compound  space group  case  functional  remark  result
monoclinic HfO2(010) between TiN(001) electrodes  -  N atom (bonded to 6 Ti at 2.08 to 2.20 Å; 3.0 Å from the defect's centre; 2.1 Å into the electrode from the electrode's outer plane) at an N vacancy (4.2 Å into the electrode from the electrode's outer plane) in a stack  r2SCAN  one small model of the interface; the stack has a lower, rebuilt form  Bader charge of N (ground state) -1.85 e
rutile SnO2  P42/mnm  Sc on Sn's site, charge +1, spin 1, about C2v symmetry, nucleus: Sn with 6 O at 2.04 to 2.09 Å, 4.81 Å from the atom with the most spin, mean of 4 alike  r2SCAN on HSE06 geometries  -  net spin on the atom (in its Voronoi cell) 0.000 electrons